Simulation summary

## quartz (silicon(IV) oxide) (space group P3_221, No. 154), C_O–Li_i pair, charge -1, atom: Li with 4 O at 1.76 to 2.19 Å, part of the defect
HSE06 ΔSCF on r2SCAN geometries results
remark: such values missed their lab check, which had only other elements
Li 1s XPS chemical shift vs. interstitial Li (q = +1): -2.96 eV

## zinc monoselenide (ZnSe), Li_Zn–v_Zn pair, charge -1, atom: Li with 4 Se at 2.44 to 3.13 Å, part of the defect
HSE06 ΔSCF on r2SCAN geometries results
remark: such values missed their lab check, which had only other elements
Li 1s BE shift referenced to the lithium-on-zinc defect with charge -1: 0.92 eV

## monoclinic hafnium(IV) oxide, Si_Hf–Li_i pair, charge +1, atom: Li with 5 O at 1.90 to 2.08 Å, 1 Si at 2.43 Å and 1 Hf at 2.78 Å, part of the defect
r2SCAN ΔSCF results
remark: such values missed their lab check, which had only other elements
Li 1s BE shift referenced to the lithium-on-hafnium defect with charge -3: 0.66 eV
initial-state contribution to the Li 1s core-level shift relative to substitutional Li on the Hf site in charge state -3: 1.22 eV
final-state relaxation contribution to the Li 1s BE shift (reference: Li on the Hf sublattice at charge -3): -0.56 eV

## gallium mononitride (GaN), Zn_Ga–Li_i pair, charge 0, atom: Li with 5 N at 1.93 to 2.50 Å, 1 Zn at 2.24 Å and 5 Ga at 2.32 to 2.50 Å, part of the defect
PBEsol ΔSCF on r2SCAN geometries results
remark: such values missed their lab check, which had only other elements
Li 1s BE shift referenced to the lithium-on-gallium defect with charge -2: 3.20 eV

## wurtzite AlN (space group P63mc), C on N's site next to Li on Al's site, charge -1, atom: Li with 3 N at 1.94 to 1.95 Å and 1 C at 2.49 Å, part of the defect
HSE06 ΔSCF on r2SCAN geometries results
remark: such values missed their lab check, which had only other elements
Li 1s BE shift referenced to the lithium-on-aluminum defect with charge -2: 1.03 eV